Simulation summary

The (10-11) face of CaZn<sub>2</sub>As<sub>2</sub> (space group P-3m1) (terminated by Zn over As) was studied in DFT (r2SCAN), where its directionally averaged tensile surface stress equals 0.5 N/m.

The (102) face of FeCo<sub>3</sub> (space group P4/mmm) (terminated by FeCo<sub>3</sub> over FeCo<sub>3</sub>) was studied in DFT (r2SCAN), where its directionally averaged tensile surface stress equals 3.0 N/m.

Within DFT (r2SCAN), the (001) face of Ba<sub>2</sub>Pd(PO<sub>4</sub>)<sub>2</sub> (space group C2/m) (terminated by O over O and Ba) is found to have a directionally averaged tensile surface stress of 0.9 N/m.

The (001) face of Zr<sub>3</sub>Fe (space group C2/m) (terminated by Zr over Zr and Fe) was studied in DFT (r2SCAN), where its directionally averaged tensile surface stress equals 0.9 N/m.

Within r2SCAN+rVV10, the (010) surface of Sc2Te3 (space group Immm) (ending in Sc2Te3 over Sc2Te3) is found to have a directionally averaged tensile surface stress of 0.7 N/m.

The (001) surface of BaZnSn2 (space group Cmcm) (ending in BaZnSn2 over BaZnSn2) was studied in DFT (r2SCAN), where its directionally averaged tensile surface stress equals 0.9 N/m.

Within r2SCAN+rVV10, the (116) face of In<sub>2</sub>GaAs<sub>3</sub> (space group I-4m2) (terminated by In<sub>2</sub>GaAs<sub>3</sub> over In<sub>2</sub>GaAs<sub>3</sub>) is found to have a directionally averaged tensile surface stress of 0.6 N/m.

Within DFT (r2SCAN), the (101) face of scheelite-type NaReO<sub>4</sub> (terminated by Na over O) is found to have a directionally averaged tensile surface stress of 0.0 N/m.

Within r2SCAN+rVV10, the (130) surface of SnS (space group Cmc21) (ending in S over Sn) is found to have a directionally averaged tensile surface stress of 0.5 N/m.

Within DFT (r2SCAN), the (110) face of Nb<sub>5</sub>Mn<sub>4</sub>P<sub>4</sub> (space group I4/m) (terminated by half a layer of Nb over Nb and P) is found to have a directionally averaged tensile surface stress of 0.7 N/m.

The (103) face of Y<sub>2</sub>ScN<sub>3</sub> (space group Immm) (terminated by Y<sub>2</sub>ScN<sub>3</sub> over Y<sub>2</sub>ScN<sub>3</sub>) was studied in DFT (r2SCAN), where its directionally averaged tensile surface stress equals 2.8 N/m.

Within DFT (r2SCAN), the (001) face of Ba<sub>8</sub>PtAu<sub>2</sub> (space group C2/m) (terminated by Au over 4 Ba) is found to have a directionally averaged tensile surface stress of -0.7 N/m.

Within DFT (r2SCAN), the (20-1) face of Y<sub>2</sub>Fe<sub>2</sub>Si<sub>2</sub>C (space group C2/m) (terminated by Si over Fe) is found to have a directionally averaged tensile surface stress of 0.3 N/m.

The (010) surface of Sc2TeSe2 (space group Immm) (ending in Sc2TeSe2 over Sc2TeSe2) was studied in r2SCAN+rVV10, where its directionally averaged tensile surface stress equals 0.8 N/m.

Within DFT (r2SCAN), the (110) surface of Ce3Ga (space group Pm-3m) (ending in half a plane of Ce over CeGa) is found to have a directionally averaged tensile surface stress of 1.8 N/m.

Within DFT (r2SCAN), the (101) face of CoRu (space group Pmma) (terminated by Co over Ru) is found to have a directionally averaged tensile surface stress of 2.1 N/m.

Within DFT (r2SCAN), a (101) slab of Fe2HoGe2 (space group No. 139) (a half-occupied layer of Ho termination above Fe) is found to have a directionally averaged tensile surface stress of -0.1 N/m.

Within DFT (r2SCAN), the (10-1) surface of Pu3Si2 (space group P21/c) (ending in Pu over Pu and 2 Si) is found to have a directionally averaged tensile surface stress of 0.2 N/m.

Within DFT (r2SCAN), the (10-1) surface of Sr3BiO6 (space group P21/c) (ending in O over O and O) is found to have a directionally averaged tensile surface stress of 0.3 N/m.

A (10-10) slab of SnCuLa3Se7 (space group No. 173) (Se termination above Se and La) was studied in r2SCAN+rVV10, where its directionally averaged tensile surface stress equals 1.1 N/m.

Within DFT (r2SCAN), the (010) face of Zr<sub>6</sub>ON<sub>2</sub> (space group Pnnm) (terminated by 3 Zr over ON<sub>2</sub>) is found to have a directionally averaged tensile surface stress of 1.7 N/m.

The (001) face of Cs<sub>4</sub>PbO<sub>3</sub> (space group P2<sub>1</sub>) (terminated by O over Cs) was studied in r2SCAN+rVV10, where its directionally averaged tensile surface stress equals 0.1 N/m.

Within DFT (r2SCAN), the (112) surface of Cu3Si (space group I4/mmm) (ending in Cu3Si over Cu3Si) is found to have a directionally averaged tensile surface stress of 3.7 N/m.

Within DFT (r2SCAN), the (110) surface of Fe3Ga4 (space group C2/m) (ending in half a plane of Fe over half a plane of Fe and Ga) is found to have a directionally averaged tensile surface stress of 1.7 N/m.